Computed values

Formula & Space group & Case & Method & Remark & Result \\
\hline
Ti$_2$W$_3$ & R-3m & - & DFT-LDA & - & density of states within about 0.2 eV of the Fermi level 1.168 states/eV per atom \\
TiRh7 & Fm-3m & +1% biaxial strain in the (110) plane & HSE06 hybrid DFT & doubtful: the k-mesh, or the interpolation on it, may be too coarse & density of states within about 0.2 eV of the Fermi level 0.824 states/eV per atom \\
InYSe2 & C2/c & on the lattice of InBiSe2 & SG4 & - & density of states within about 0.2 eV of the Fermi level 0.357 states/eV per atom \\
ScGa$_2$YN$_4$ & Pmm2 & - & DFT (PBEsol) & - & volume 13.6 Å³/atom \\
TlGaSTe & P3m1 & +3% isotropic strain within the (0001) plane & vdW-DF3-opt1 & - & volume 29.5 Å³/atom \\
CrV$_2$CN$_2$ & I4/mmm & - & optB88-vdW & not the ground state & net magnetic moment 0.20 μB/atom \\
Y2InGaAl3Sb7 & Cm, no. 8 & - & PET-OMat-S+D3(BJ) (machine-learned potential) & - & lowest optical phonon at the zone centre (negative if imaginary) 24.99 cm⁻¹ \\
YInTa$_2$O$_8$ & P2 & - & DFT (PBEsol) & - & onset of strong absorption (10 per μm) 4.232 eV; reflectance at 589 nm 16.01 %; refractive index at 589 nm 2.334; extinction coefficient at 589 nm 0.000; refractive index at 193 nm 2.002; extinction coefficient at 193 nm 1.449 \\